Simulation summary

monoclinic strontium calcium silver oxide SrCaAg₂O₄ (#15)
functional: PBEsol+D3(BJ)
remark: doubtful: it includes the strain energy of another functional's geometry
ΔHf: -1.78 eV per atom

cubic Rh-Co-Cd-Al compound RhCoCdAl (#216)
functional: MACE-MPA-0 (machine-learned potential)
ΔHf: -0.25 eV per atom